Simulation summary

| Compound | Symmetry | Method | Formation energy [eV/atom] |
|---|---|---|---|
| V12PbSr3O32 | C2/m, monoclinic | r2SCAN+U | -2.54 |
| Zr8BiPb7O24 | P1, triclinic | B3LYP | -2.65 |
| Bi16FeSn15O56 | C2/m | GGA-PBEsol | -1.52 |
| Ni3Sr4O9 | P321, trigonal | r²SCAN | -2.13 |
| Hf2N2S | P-3m1, trigonal | r²SCAN | -2.00 |
| SnIrO4 | P21/c | r²SCAN | -1.36 |
| Ba2GeAs2 | P21/c | r2SCAN+rVV10 | -1.11 |
| MgCu2SiTeSe3 | Pmn2_1, orthorhombic | r2SCAN+rVV10 | -0.53 |